Calculated properties

a SrRuO3/t-BaTiO3 (P4mm)/SrRuO3 (001) junction with SrO-terminated electrodes at zero bias (short circuit) (21 cation planes with TiO2 outermost, SrRuO3 (Pm-3m perovskite) strained to the film's in-plane cell, sharp-interface monodomain model) was studied in r²SCAN+rVV10 (remark: not checked against measurements), where its minor principal strain imposed on the electrode to fit the film (positive in tension) equals 1.2 % and its max. principal electrode strain for lattice matching to the film (tensile > 0) equals 1.2 %.

Within r²SCAN+rVV10, the CoSi2(001)/Pca2_1-Hf0.5Zr0.5O2(001)/CoSi2(001) junction in short circuit with Si termination of both electrodes (ordered alloy slab spanning 4 cation planes, fluorite-phase CoSi2 constrained to the film's in-plane lattice, one domain, abrupt interfaces, polarization defined against cubic fluorite) (remark: not checked against measurements) is found to have a minor principal strain imposed on the electrode to fit the film (positive in tension) of -5.1 % and a max. principal electrode strain for lattice matching to the film (tensile > 0) of -1.2 %.

a shorted capacitor of wurtzite AlN (0001) between C-ended TaC(111) electrodes (8 cation planes thick, rock-salt TaC strained to fit the film, abrupt single-domain model) was studied in r²SCAN+rVV10 (remark: not checked against measurements), where its minor principal strain imposed on the electrode to fit the film (positive in tension) equals -1.5 % and its max. principal electrode strain for lattice matching to the film (tensile > 0) equals -1.5 %.

a shorted capacitor of wurtzite Al0.67Sc0.33N (0001) between C-ended TaC(111) electrodes (8 cation planes thick, ordered alloy with zigzag chains of the rarer cation, rock-salt TaC strained to fit the film, abrupt single-domain model) was studied in r²SCAN+rVV10 (remark: not checked against measurements), where its minor principal strain imposed on the electrode to fit the film (positive in tension) equals 3.3 % and its max. principal electrode strain for lattice matching to the film (tensile > 0) equals 3.8 %.